We ran transition-state theory on HSE06-D3(BJ)//r²SCAN+rVV10 on the reaction [C6H6N]* + MoO2Cl2 → Cl* + [C6H6N]MoO2Cl at a full inhibitor layer of aniline (bound by aniline + OH* → C6H6N* + H2O; 3.3 per nm²) on hexagonal-phase La₂O₃(0001) hydroxylated to 10.0 OH groups/nm² (lateral cell area 1.20 nm², under 10 Pa of gas) (remark: not checked against measurements; other bonds change too; the separated products may be too high; the slab has a lower form; the surface has many forms, and lower ones may exist; with estimated vibrations) and found that its log10 k in s⁻¹ for the product desorption step at 400 °C is 11.3.
When tricarbonyl(trimethylenemethane)ruthenium adsorbed on a full inhibitor layer of acetic acid (bound by AcOH → C2H3O2* + ½ H2; 7.2 per nm²) on clean Pt(111) (lateral cell area 1.67 nm², under 10 Pa of gas) is calculated with transition-state theory on rev-vdW-DF2//r²SCAN+rVV10 (remark: not checked against measurements; with estimated vibrations), the log10 θ_mol,eq (fractional, non-reactive) at 250 °C is -11.8.